Crystal & Space group & Case & Theory & Remark & Width-normalized ballistic conductance at ΔE_F = -0.2 eV [G₀/nm] & Width-normalized ballistic conductance at ΔE_F = -0.1 eV [G₀/nm] & Width-normalized ballistic conductance at ΔE_F = +0.1 eV [G₀/nm] & Width-normalized ballistic conductance at ΔE_F = +0.2 eV [G₀/nm] \\
\hline
Rh (elemental rhodium) & Fm-3m & free-standing (110) nanofilm (thickness 1.21 nm), thickness: 9 atomic layers, top-side adsorbate: ordered Cl at 9.8 atoms/nm², temperature: 300 K, transport direction: [001] & r2SCAN meta-GGA & not checked against measurements; magnetic here, unlike the bulk, perhaps spuriously; functionals differ widely on its moments; the adsorbed atoms are so close that they probably repel and overlap & 18.3 & 18.4 & 18.7 & 19.1 \\